C (Fd-3m), B on C's site next to interstitial C, charge 0, spin 1/2, about Cs symmetry, nucleus: C with 4 C at 1.49 to 1.55 Å, 3.41 Å from the atom with the most spin, mean of 2 alike by HSE06 hybrid DFT -> smallest-magnitude principal value of the ¹³C hyperfine tensor 12.2 MHz, intermediate-magnitude principal value of the ¹³C hyperfine tensor 12.3 MHz, largest-magnitude principal value of the ¹³C hyperfine tensor 17.1 MHz, part of the ¹³C hyperfine constant a_iso due to core-electron spin polarization -1.09 MHz